First-principles data

When (ethylcyclopentadienyl)(pyrrolyl)ruthenium adsorbed on a full inhibitor layer of aniline (bound by aniline → C6H6N* + ½ H2; 4.5 per nm²), less one molecule per cell, on bare TiN(100) (1.78 nm² cell, gas at 10 Pa) is calculated with transition-state theory on r2SCAN+rVV10 (remark: not checked against measurements; with estimated vibrations), the log10(equilibrium coverage) of the molecularly adsorbed species at 250 °C, as a fraction of sites and with reactions neglected is -8.9.

When the reaction Ru(tmm)(CO)3 → Ru(tmm)(CO)2* + CO (Ru(tmm)(CO)3 = tricarbonyl(trimethylenemethane)ruthenium) on bare amorphous HfO2 (1.19 nm² cell, gas at 10 Pa) is calculated with transition-state theory on optB88-vdW//r2SCAN+rVV10 (remark: r2SCAN+rVV10 missed its lab check on sticking probabilities; one patch of a glass that a learned potential made; the adsorbed molecule has a nearly broken bond), the Arrhenius E_a of the reaction from the adsorbed state at 250 °C is 1.26 eV and the log10(k/s⁻¹) from the adsorbed state at 250 °C is 1.5.

When the reaction Hf(OiPr)4 → C12H27HfO4* + H* (by C-H scission; Hf(OiPr)4 = tetraisopropoxohafnium) at a full inhibitor layer of butanethiol (bound by BuSH → C4H9S* + ½ H2; 6.1 per nm²), less one molecule per cell, on bare Cu(111) (1.48 nm² cell, gas at 10 Pa) is calculated with transition-state theory on rev-vdW-DF2//r2SCAN+rVV10 (remark: not checked against measurements; an unconfirmed saddle; with estimated vibrations), the log10(k/s⁻¹) from the adsorbed state at 250 °C is -4.5 and the log10 of the reaction probability at 250 °C is -18.1.

When the reaction Cl* + Hf(MeCp)2Me(OMe) → Me* + Hf(MeCp)2Cl(OMe) (Hf(MeCp)2Me(OMe) = methoxo(methyl)bis(methylcyclopentadienyl)hafnium) on α-cristobalite SiO2(101) surface with 4.9 Cl atoms per nm² (surface cell area 1.63 nm²) is calculated with optB88-vdW//r2SCAN+rVV10 (remark: not checked against measurements), the ΔE_rxn (separated reactants → adsorbed products) is -2.04 eV, the ΔE_r for non-interacting reactants going to non-interacting products is -1.28 eV and the by-product desorption energy is 0.76 eV.

We ran transition-state theory on rev-vdW-DF2//r2SCAN+rVV10 on the reaction Ru(EtCp)2 → C14H17Ru* + H* (by C-H scission; Ru(EtCp)2 = bis(ethylcyclopentadienyl)ruthenium) at a full inhibitor layer of octylphosphonic acid (bound by OctPO3H2 → PC8H18O3* + ½ H2; 5.7 per nm²), less one molecule per cell, on pristine Ru(0001) (10 Pa gas pressure, 1.57 nm² cell) (remark: not checked against measurements; from a constrained structure, not a true saddle; the final products' energy is unknown; the reference layer relaxed to a lower form; with estimated vibrations) and found that its log10 of the net turnover frequency in s⁻¹ at 150 °C, neglecting competing reactions is -37.6, its log10 of the net turnover frequency in s⁻¹ at 250 °C, neglecting competing reactions is -30.7 and its log10 of the net turnover frequency in s⁻¹ at 350 °C, neglecting competing reactions is -26.0.